With DFT-r2SCAN, we obtain for a Ga atom (bonded to 5 O at 1.81 to 2.07 Å) in non-crystalline In–Ga–Zn oxide with [In]:[Ga]:[Zn] = 1:4:1 (quenched sample no. 7, free of defects) (remark: such values missed their lab check; a learned potential made the glass) a ⁷¹Ga NMR quadrupolar coupling parameter C_Q of -23.8 MHz and an electric-field-gradient (EFG) asymmetry η of 0.19.
Calculations on random substitution of tungsten by magnesium in W (Im-3m, No. 229) (defect-to-lattice-site ratio 3.0:100) with r2SCAN on PBEsol geometries yield an approx. W share of PDOS(EF) of 100 % and an approx. Mg share of PDOS(EF) of 0.0 %.
With r2SCAN on HSE06 geometries, we obtain for Ag on Zn's site next to N on O's site in wurtzite ZnO (P63mc) (charge 0, spin 1, about C1 symmetry, nucleus: Zn with 3 O at 1.95 Å and 1 N at 2.08 Å, 2.08 Å from the atom with the most spin) (remark: the ground state is unsure; the isotropic part lacks core polarization) a ⁶⁷Zn Fermi contact parameter a of -9.57 MHz and a ⁶⁷Zn anisotropic hyperfine constant b (A∥ = a + 2b) of 3.96 MHz.
Calculations on Cu(P(CH3)3)(acac) adsorbed on Al-terminated θ-CuAl2(001) precovered with 2.7 CH3CH(CH2)CH3 per nm² (1.83 nm² cell, acac: acetylacetonate) with rev-vdW-DF2 (remark: the surface itself rearranges; a bond is so stretched that an adsorbate may be little more than its pieces; the layer rearranges into a higher form than its reference, and a lower one may exist; an adsorbed state may be short-lived; it may split as it lands; the search may have missed a lower arrangement of the layer) yield a maximum C–P bond distance in the adsorbate of 1.84 angstrom.
With r2SCAN+rVV10, we obtain for the band of the symmetric C-F stretch of CF bonded to C and two F (mixed with the skeletal bend at C bonded to C and two O; C-C stretch of C bonded to C and two O; one mode per cell) at the reacting site after the step OH* + CF3COOH → O2CCF3* + H2O on hydroxylated (-111) surface of monoclinic HfO2 with 2.3 terminal OH/nm² and 2.3 bridging OH/nm² (cell area 1.3 nm²) (remark: such values missed their lab check in r2SCAN+rVV10; the product may have lower forms) a harmonic frequency ω of 851 cm-1 and a harmonic frequency with H replaced by D of 851 cm-1.
Calculations on a freestanding 3.07 nm (111) film of Al3Sc (Pm-3m, No. 221) (13 atomic layers thick, top surface covered by an ordered fluorine overlayer at 3.5 atoms nm⁻², T = 300 K, current ∥ [10-1]) with RPBE on rescaled r2SCAN geometries (remark: not checked against measurements) yield a ballistic conductance divided by width (Gb/W) of 14.3 G₀/nm, a Sharvin conductance per unit area of 0.357 ×10¹⁵ S/m², a specific ballistic conductance (G/A) divided by its bulk value of 0.635, a CRTA conductivity divided by the bulk value at identical τ of 0.403 and a ballistic conductance relative to the clean film along the same crystal direction of 0.948.
Calculations on the aqueous oxidation of the Ge-Si bond of GeH2(OH)-SiH3 (a cluster model of SiGe) by H2O2 with HCl (3 further explicit waters, etchant at 1 mol/L, its parts already together, multistep oxidation) with ωB97M-V/SMD//B3LYP-D4 (remark: this method missed its lab check; ωB97M-V's barriers for Ge and SiGe are far above those from measured etch rates) yield a gas-phase electronic term ΔE‡_gas of the Gibbs energy of activation at 25 °C of 4.8 kJ/mol, a continuum solvation correction ΔΔG_solv to the free-energy barrier at 25 °C of 35.7 kJ/mol, a vibrational zero-point term in the activation Gibbs energy at T = 25 °C of -1.0 kJ/mol, a thermal contribution to the activation enthalpy (excluding zero-point energy) at 25 °C of 1.5 kJ/mol and an entropic contribution (−TΔS‡) to the Gibbs free energy of activation at 25 °C of 46.2 kJ/mol.
Calculations on the reaction WOCl4* → WCl4* + O* on Si-terminated tetragonal WSi2(112) precovered with 5.6 I per nm² (1.24 nm² cell) with harmonic transition-state theory on rev-vdW-DF2 (remark: this method missed its lab check on clean surfaces' barriers; the surface itself rearranges; the layer rearranges into a higher form than its reference, and a lower one may exist; the layer has a lower arrangement that the search missed; the barrier may be too high, as the path starts above the reactants' lowest state; may include a further rebuilding of the surface; may be too fast, as any rise to the separated fragments isn't counted) yield a log10(k1/s⁻¹), forward step, T = 200 °C of -1.4, a log10(k1/s⁻¹), forward step, T = 300 °C of 1.0 and a log10(k1/s⁻¹), forward step, T = 400 °C of 2.8.